DFT results

DFT (r2SCAN) gives Ca6Mg2P (space group Fm-3m) a lightness (L*) of 71, an a* (CIELAB colour) of 13, a CIELAB yellow-blue coordinate b* of 0.00 and a chroma in the CIE L*a*b* colour space of 13.
DFT (r2SCAN) predicts that La3AlGe (space group Fmmm) has a lightness (L*) of 81, an a* (CIELAB colour) of -2, a CIELAB yellow-blue coordinate b* of 1 and a chroma in the CIE L*a*b* colour space of 3.
DFT (r2SCAN) gives La2Cu3Ga2 (space group C2/m) a lightness (L*) of 78, an a* (CIELAB colour) of 1, a CIELAB yellow-blue coordinate b* of 4 and a chroma in the CIE L*a*b* colour space of 4.
DFT (r2SCAN) predicts that MgZrNiCu (space group F-43m) has a lightness (L*) of 75, an a* (CIELAB colour) of 1, a CIELAB yellow-blue coordinate b* of 0.00 and a chroma in the CIE L*a*b* colour space of 1.
DFT (r2SCAN) gives Li5Tl2 (space group R-3m) a lightness (L*) of 82, an a* (CIELAB colour) of 1, a CIELAB yellow-blue coordinate b* of 25 and a chroma in the CIE L*a*b* colour space of 25.
DFT (r2SCAN) predicts that Sr2RhAu3In4 (space group P-4m2) has a lightness (L*) of 83, an a* (CIELAB colour) of 1, a CIELAB yellow-blue coordinate b* of 6 and a chroma in the CIE L*a*b* colour space of 6.
DFT (r2SCAN) predicts that Nb2Ge (space group Pnma) has a lightness (L*) of 79, an a* (CIELAB colour) of 1, a CIELAB yellow-blue coordinate b* of 4 and a chroma in the CIE L*a*b* colour space of 4.
DFT (r2SCAN) predicts that Ca2Pd6B (space group Fm-3m) has a lightness (L*) of 77, an a* (CIELAB colour) of 3, a CIELAB yellow-blue coordinate b* of 5 and a chroma in the CIE L*a*b* colour space of 6.
DFT (r2SCAN) predicts that ordered Hf0.25Ti0.75Ru (space group Pmmm) has a lightness (L*) of 81, an a* (CIELAB colour) of 0.00, a CIELAB yellow-blue coordinate b* of 0.00 and a chroma in the CIE L*a*b* colour space of 0.00.
DFT (r2SCAN) gives uranium tetraboride (space group P4/mbm) a lightness (L*) of 73, an a* (CIELAB colour) of 3, a CIELAB yellow-blue coordinate b* of 6 and a chroma in the CIE L*a*b* colour space of 6.
DFT (r2SCAN) predicts that Zr4GeAs (space group P4/mcc) has a lightness (L*) of 77, an a* (CIELAB colour) of 2, a CIELAB yellow-blue coordinate b* of 3 and a chroma in the CIE L*a*b* colour space of 4.
DFT (r2SCAN) predicts that MnPd3Al2 (space group P4/mmm) has a lightness (L*) of 78, an a* (CIELAB colour) of -3, a CIELAB yellow-blue coordinate b* of 7 and a chroma in the CIE L*a*b* colour space of 7.